Calculated properties

## Al$_{3}$Rh$_{2}$Ti (space group P4/mmm, No. 123), +1.5% biaxial strain in the (001) plane
r²SCAN results
average volume per atom: 14.4 A^3/atom

## Al$_{4}$AsN$_{2}$P (space group I$\bar{4}$2m, No. 121)
SevenNet-l3i5 (machine-learned potential) results
maximum zone-centre vibrational frequency of the computational cell: 496.0 cm-1

## Ba$_{3}$S$_{6}$Sc$_{2}$ (space group I4/mmm, No. 139), on the lattice of Ba3Lu2S6
GGA-PBEsol results
remark: doubtful
low-frequency dielectric constant: 24.6

## AgFPbTe (space group P4/nmm, No. 129), at 1.5 GPa
MVS results
theoretical smallest valence-to-conduction band gap at the same k-point: 2.144 eV